Compound & Space group & System & Theory & Remark & Result \\
\hline
YNiSn & P31m & neutral antisite tin on the nickel sublattice (Sn_Ni) (next to 6 Sn and 3 Y), 27-atom host supercell, chemical potentials taken from the elemental phases & r²SCAN+rVV10 & - & defect formation energy 2.27 eV \\
MnNi2 & - & thin (001)-oriented layer, ~11 Å thick ({100} of the parent cubic lattice), outermost Mn replaced by Co & DFT-PBEsol & - & mean distance to the nearest neighbour 2.428 Å; height between the outermost atoms 8.815 Å; distance from a replaced site to the nearest atom of the rest of the film 2.413 Å \\
Fe2Ge & - & thin (110)-oriented layer, roughly 11 Å in thickness, outermost Fe sites occupied by Mn & DFT-HSE06 & doubtful & work function 4.07 eV \\
1T-Li2NiO2 (0001) & - & film 14.8 angstroms in thickness & LAK & - & ionization potential 3.12 eV \\
lanthanum yttrium oxide & P-6m2 & neutral oxygen-site vacancy (V_O), 30-atom host supercell, chemical potentials taken from the elemental phases & SevenNet-0 (machine-learned potential) & - & defect formation energy 5.32 eV \\
Rb2AuCl & R-3m & Se substituting for Cl, 1 in 7 & DSH & doubtful & calculated widest gap near the Fermi level 2.635 eV \\
GeSiCSn & I2_12_12_1 & boron substitutional on carbon (B_C), 1 in every 8 substituted & DFT-PBEsol & - & calculated gap between filled and empty levels 0.000 eV \\
BaSrNiO4 & Cmcm & - & DFT-r2SCAN & doubtful: it includes the strain energy of another functional's geometry & energy of mixing from Ba2NiO4 and Sr2NiO4 in the I4/mmm structure 9.465 meV/atom \\